First-principles data

trigonal V<sub>6</sub>Ta<sub>2</sub>Ti (space group P-3m1, #164); PBE; rigidity modulus: 25 GPa; elastic modulus: 71 GPa
Ca2Bi (space group I4/mmm); r2SCAN; rigidity modulus: 27 GPa; elastic modulus: 64 GPa
Hf3AlC2 MAX phase (space group P63/mmc); r2SCAN; rigidity modulus: 131 GPa; elastic modulus: 311 GPa
trigonal VTi<sub>2</sub>B<sub>4</sub>C (space group P3m1, #156); r2SCAN; rigidity modulus: 238 GPa; elastic modulus: 550 GPa
monoclinic TaBaO<sub>2</sub>F<sub>3</sub> (space group P2<sub>1</sub>, #4); r2SCAN+rVV10; rigidity modulus: 26 GPa; elastic modulus: 68 GPa
cubic InGd<sub>3</sub>C (space group Pm-3m, #221); r2SCAN; rigidity modulus: 59.6 GPa; elastic modulus: 142 GPa
HfTe5 (space group Cmcm); r2SCAN+rVV10; rigidity modulus: 13 GPa; elastic modulus: 33 GPa
Ruddlesden–Popper Ta<sub>2</sub>SrK<sub>2</sub>O<sub>7</sub>; r2SCAN+rVV10; rigidity modulus: 61 GPa; elastic modulus: 157 GPa